Computed values

| formula | symmetry | method | result |
|---|---|---|---|
| Rb3HgCl5 | I4/mcm, No. 140 | r²SCAN+rVV10 | mean Bader basin volume V_Bader of Rb 27.4 Å3; mean Bader basin volume V_Bader of Hg 23.9 Å3; mean Bader basin volume V_Bader of Cl 33.9 Å3 |
| Li4PN3 | Cc, No. 9 | r2SCAN | me* (DOS) 0.59 m₀; effective density of states for electrons at T = 300 K 1.1e+19 cm^-3; energy of the next conduction band above the lowest one 1.25 eV; effective mass (holes) 3.8 m₀; m*_DOS,h 10 m₀; effective valence band density of states (300 K) 8.2e+20 cm^-3 |